We ran DFT (PBE) on a (010)-oriented surface of monoclinic Pb2SnS2Se (Cm) (film thickness 4.3 Å) and found that its surface energy is 0.1 J/m^2. We ran DFT (PBE) on Cu substituting for Mg in MgScB4 (Pmmm) (1 in 4) and found that its average DOS within approximately ±0.4 eV of the Fermi level is 0.208 states/eV per atom. We ran optB86b-vdW on a neutral H interstitial in TaMo3S8 (P-6m2) (36-atom cell, from the pure elements) (remark: doubtful: it includes the strain energy of another functional's geometry) and found that its defect formation energy is 1.4 eV. When a neutral Ni-on-Cu antisite in L10 NiCu (P4/mmm) (32-atom cell, Ni-rich) is calculated with DFT (PBEsol), the defect formation energy is 0.0 eV. When a neutral strontium antisite on the palladium site in cubic SrPd3O4 (Pm-3n) (32-site supercell, all Δμ = 0 relative to the elemental phases) is calculated with r2SCAN meta-GGA, the defect formation energy is -2.9 eV. When orthorhombic NbMn (Cmmm) is calculated with DFT (PBE), the lattice parameter along the a axis is 3.152 Å, the unit-cell edge length b is 4.494 Å, the unit cell dimension c is 4.110 Å, the crystallographic density Dx is 8.434 g cm⁻³, the ⟨dNN⟩ is 2.590 Å and the shortest nearest-neighbor distance is 2.590 Å. We ran DFT (PBEsol) on orthorhombic MgCdB4H16 (Cmm2) and found that its hole conductivity effective mass (directional harmonic mean) is 1.797 m_e. We ran revTPSS on Cd3ZnSe4 (Pmm2) and found that its computed E_gap is 0.8 eV. We ran DFT (PBEsol) on monoclinic ZrGaH3 (C2/c) and found that its lattice parameter along the a axis is 3.494 Å, its unit-cell edge length b is 10.70 Å and its unit cell dimension c is 5.453 Å. When a neutral As vacancy in CoAs (Pnma) (32-atom cell, As-rich) is calculated with DFT (PBE), the defect formation energy is 1.7 eV. When a neutral Ni interstitial in CoNiSi4 (R-3m) (24-atom cell) is calculated with DFT (PBE), the average DOS within approximately ±0.4 eV of the Fermi level is 0.207 states/eV per atom. We ran DFT-LDA on In substituting for Sn in Ta3Sn (Pm-3n) (12.5% In) (remark: doubtful) and found that its average DOS within approximately ±0.4 eV of the Fermi level is 0.964 states/eV per atom.